DFT results

r2SCAN+rVV10 predicts that a lone cobalt (Co) atom on free-standing pristine graphene, lattice stretched 4% in both in-plane directions (at the first-order saddle point of the penetration path) has a distance from the sheet's mid-plane of 0.46 Å, an atoms-in-molecules (AIM) charge on Co of 0.73 e, a Hirshfeld magnetic moment of Co of 0.84 Bohr magnetons, a total magnetisation of 1 Bohr magnetons, a shortest Co–C distance d_min of 1.81 Å and a sheet deformation energy of 8.64 eV.
ωB97M-V/SMD//B3LYP-D4 predicts that the aqueous cleavage of the Si-Br bond of SiH3-Br by F⁻ (3 further explicit waters, etchant at 1 mol/L, associative path) (remark: this method missed its lab check; no saddle was found, so a constrained structure stands in for it; in ωB97M-V/SMD it lies below a neighboring minimum, so is no barrier from that side) has a ΔG of TS1 for Si-F bond formation at 25 °C with respect to the separate reactants of 28.8 kJ/mol.
HSE06 on r2SCAN geometries predicts that an O atom (neighbours Ga at 1.88 Å (which has 4 O), Zn at 2.02 Å (4 O), Zn at 2.04 Å (4 O), In at 2.23 Å (3 O); 4.66 Å from the defect) at an O vacancy holding one H (charge 0; as H on metal; the missing O was bonded to 3 In and 1 Ga; nearest metals Ga at 1.9 Å, In at 2.6 Å, In at 2.6 Å, In at 3.2 Å and Ga at 3.2 Å) in low-density non-crystalline InGaZnO₄ (mass density 5.53 g/cm³) (remark: not checked against measurements; a learned potential made the glass; this form is never the stable one in HSE06) has a ¹⁷O isotropic hyperfine coupling constant of -52.4 MHz, a ¹⁷O hyperfine principal value (smallest in magnitude) of -38.7 MHz, an intermediate-magnitude principal value of the ¹⁷O hyperfine tensor of -38.8 MHz and a ¹⁷O hyperfine coupling A_zz (largest-magnitude principal value) of -79.6 MHz.
r2SCAN-D4//ωB97X-D3(BJ) predicts that gas-phase negative ion formation via e⁻ + SeCl(SH) → Se(SH) + Cl⁻ (remark: not checked against measurements) has an E_th (thermochemical, 0 K) of -1.17 eV.
HSE06-D3(BJ)//r2SCAN+rVV10 gives Mo(CO)6 adsorbed on a full inhibitor layer of HCOOH (bound by HCOOH + OH* → CHO2* + H2O; 4.1 per nm²) on amorphous SiO2 with 4.1 OH per nm² (1.45 nm² cell) (remark: not checked against measurements; one patch of a glass that a learned potential made; the slab has a lower form) a non-dissociative adsorption energy (negative if bound) of -0.60 eV.
a collision-limit estimate on ωB97M-V//PBE0-D3(BJ) predicts that the gas-phase reaction [ZnHI]2 → 2 ZnHI (remark: not checked against measurements) has a log10 of the upper-bound first-order rate constant (s⁻¹) in the high-pressure limit at 200 °C of 9.7, a log10 of the upper-bound first-order rate constant (s⁻¹) in the high-pressure limit at 300 °C of 10.9 and a log10 of the upper-bound first-order rate constant (s⁻¹) in the high-pressure limit at 400 °C of 11.8.
optB88-vdW//r2SCAN+rVV10 predicts that the reaction Ru(tmm)(CO)3 → Ru(tmm)(CO)2* + CO (Ru(tmm)(CO)3 = tricarbonyl(trimethylenemethane)ruthenium) at a full inhibitor layer of butanethiol (bound by BuSH + OH* → C4H9S* + H2O; 3.3 per nm²) on amorphous HfO2 with 6.7 OH per nm² (1.19 nm² cell) (remark: not checked against measurements; a structure isn't fully relaxed; from a constrained structure, not a true saddle; one patch of a glass that a learned potential made) has a ΔE‡ relative to the separated reactants of 2.93 eV, an E_TS − E_IS, with the adsorbed state as initial state (IS) of 3.76 eV and a change in transition-state energy on inhibition, inhibited minus uninhibited, most favourable site on each surface of 2.35 eV.
LC-ωPBE-D3(BJ)/SMD//B3LYP-D4 with no outer waters and a literature proton hydration energy predicts that the acid–base equilibrium [Au(NH₃)₃(H₂O)]³⁺ ⇌ H⁺ + [Au(NH₃)₃(OH)]²⁺ in aqueous medium (remark: the same calculation in ωB97M-V/SMD missed its lab check; the method's mean absolute error on like measurements is 4.1 log units) has a negative base-10 logarithm of the acid dissociation constant at 25 °C of -8.5.
r2SCAN+rVV10 predicts that polar orthorhombic (space group No. 29) ZrO₂ co-substituted with Gd (12.5% of cation sites) and Ge (6.25% of cation sites) plus compensating O-site vacancies (3.12% of O sites) (0 GPa, Zr₂₆Gd₄Ge₂O₆₂ quasirandom supercell, single configuration) (remark: the polar phase is strongly distorted) has an average low-frequency dielectric constant at constant strain of 31.5, a static dielectric constant along the long a axis at fixed strain of 21.7, an ε_22^S (static) of 28.2 and a static dielectric constant parallel to the polarization axis c at constant strain of 44.7.
RPBE//rev-vdW-DF2 predicts that CH₃C(C)CH₂/Rh(111) (remark: the same calculation in rev-vdW-DF2 missed its lab check) has a formation energy referenced to gas-phase CH₄ and H₂ of 4.39 eV.
HSE06-D3(BJ)//r2SCAN+rVV10 predicts that the reaction OH* + Hacac → acac* + H2O (Hacac = acetylacetone (enol)) on wurtzite CoO(0001) with 5.7 bridging OH per nm² (a model of cobalt's native oxide) (1.40 nm² cell) (remark: not checked against measurements) has a reaction energy with the products still adsorbed, referenced to the separated reactants of -1.45 eV, a ΔE, separated reactants → separated products of -0.50 eV and a ΔE_des (gaseous product) of 0.95 eV.
HSE06 hybrid DFT gives polar orthorhombic (Pca21) HfO2 with In on 12.5% of the cation sites and compensating vacancies on 3.12% of the O sites (stress-free, one quasi-random Hf28In4O62 cell) (remark: not checked against measurements) an a lattice parameter of 5.248 Å, a b-axis lattice parameter of 5.056 Å and a unit-cell dimension along the c axis of 5.089 Å.
rev-vdW-DF2 predicts that Al(CH₃)₃_ad on the Al₃Sc(111) facet terminated by both Al and Sc and already bearing Cl adatoms at an areal density of 8.6 nm⁻² (in-plane cell area 1.16 nm²) has a maximum Al–C bond distance in the adsorbate of 1.98 Å.
r2SCAN + T-matrix and Boltzmann transport gives molybdenum at the aluminum position (MoAl) in sapphire (Al₂O₃) (direction-averaged, defect charge +3, carrier-phonon scattering not included) (remark: this method missed its lab check on dopants that give free carriers; the defect's scattering is probably a little low; may not be converged in the phonon mesh) a phononic thermal conductivity at room temperature with 1 × 10¹⁷ defects per cubic centimeter of 39.5 W/m-K, a k_L (300 K, defect conc. 1e18 cm⁻³) of 39.2 W/m-K, a phonon thermal conductivity at room temperature and a defect density of 1 × 10¹⁹ cm⁻³ of 36.9 W/m-K, a phonon thermal conductivity at room temperature and a defect density of 1 × 10²⁰ cm⁻³ of 26.2 W/m-K and a lattice part of the thermal conductivity at room temperature with 1 × 10²¹ defects per cm³ of 12.1 W/m-K.
r2SCAN with a full core hole gives an O atom (neighbours Zn at 1.97 Å (which has 4 O), Zn at 2.04 Å (5 O), In at 2.11 Å (5 O), In at 2.18 Å (6 O)) in amorphous In-Ga-Zn oxide (In:Ga:Zn = 2:1:2) (defect-free, quenched sample 4, 1 eV broadening, energy scale calibrated to ZnO's measured peak) (remark: such values missed their lab check; a learned potential made the glass) an oxygen K-edge XAS onset (0.25 Mb cross-section threshold) of 532.12 eV, an absorption-weighted mean photon energy ⟨E⟩ at the O K edge from 528 to 548 eV of 538.53 eV, an O K-edge XAS peak position (1st of 2 peaks) of 534.4 eV and a position of the 2nd of 2 oxygen K-edge absorption peaks of 538.4 eV.
ωB97X-D3(BJ) predicts that gaseous RuO4⁺ (doublet, cation of: ruthenium tetroxide) has a zero point energy (ZPE) of 0.308 eV, a lowest harmonic wavenumber ν̃_min of 270 cm^-1 and a highest harmonic vibrational frequency of 1102 cm^-1.
r2SCAN+rVV10 predicts that tetragonal (P42/nmc) ZrO2 with Ga on 6.25% of the cation sites and Ta on 6.25% of the cation sites (stress-free, one quasi-random Zr28Ga2Ta2O64 cell) (remark: the cell is held, and may deform if free) has an effective polar-mode frequency of 194 cm^-1.
LAK on r2SCAN geometries gives an O atom (bonded to 3 Ga; 2.88 Å from the defect) at an O vacancy holding two H (charge +2; as one H on metal and a hydroxyl; the missing O was bonded to 1 In and 2 Ga; nearest metals Ga at 1.6 Å, Ga at 2.0 Å, In at 2.6 Å, Ga at 3.2 Å and Ga at 3.3 Å) in amorphous mixed oxide of indium, gallium and zinc in the atomic proportions 1:4:1 (remark: such values missed their lab check; a learned potential made the glass) a nuclear quadrupole coupling constant C_Q of ¹⁷O of 4.39 MHz.
rev-vdW-DF2 gives SiCl* on mixed Ru/Si-terminated RuSi(110) (CsCl structure) a shortest Si–Ru bond length between adsorbate and surface of 2.30 Å, a shortest Si(adsorbate)–Si(surface) bond length of 2.78 Å and an intra-adsorbate Si–Cl bond length of 2.06 Å.
B2GP-PLYP-D3(BJ)//ωB97X-D3(BJ) gives the gas-phase DEA channel B(SiCl₃)Cl₂ + e⁻ → BCl₂ + SiCl₃⁻ (remark: not checked against measurements) an E_th (thermochemical, 0 K) of 0.86 eV.
PBE0-D3(BJ) gives the gas-phase reaction BMe2(OH) → BMe(OH) + Me (remark: not checked against measurements) a bond strength as the dissociation enthalpy at T = 298 K of 420.4 kJ/mol and a ΔS of reaction at T = 298 K and p = 1 bar of 159 J/(mol K).
PBE0-D3(BJ)/SMD//B3LYP-D4 gives Si–H bond cleavage in SiH₃-H by HF₂⁻ in aqueous solution (3 additional explicit water molecules, 1 M etchant, associative mechanism) (remark: this method missed its lab check; the change with temperature is unreliable) a decadic logarithm of the Eyring–Polanyi rate per bond in s⁻¹ at 80 °C with etchant at 1 mol dm⁻³ of 1.4.
DD-RSH-CAM gives gadolinium at the yttrium position (GdY) in rhombohedral YOF in R3̄m, no. 166 (remark: this charge state isn't settled) a nearest-neighbour Gd–O distance, charge state +3 of 2.22 Å, an off-center distance of the Gd dopant, charge state +3 of 0.23 Å, a nearest-neighbour Gd–O distance, charge state +2 of 2.23 Å, an off-center distance of the Gd dopant, charge state +2 of 0.19 Å, a nearest-neighbour Gd–O distance, charge state 0 of 2.31 Å and an off-center distance of the Gd dopant, charge state 0 of 0.02 Å.
HSE06 on r2SCAN+rVV10 geometries predicts that wurtzite AlN doped with 8.33% Gd on the cation sites ((0001) film, -3% biaxial strain, one Al₄₄Gd₄N₄₈ SQS) (remark: this method missed its lab check; 4f levels left out) has a calculated band gap (counting any defect levels) of 5.0 eV.